compound  space group  method  result
Rb₄PaNp₃S₈  R3̄m  r²SCAN+rVV10  D(E_F) 0.29 per eV per atom
CdVO₃Cl  Pnma  r2SCAN  average net Bader charge per Cd atom 1.36 e; average net Bader charge per V atom 2.31 e; average net Bader charge per O atom -1.02 e; average net Bader charge per Cl atom -0.62 e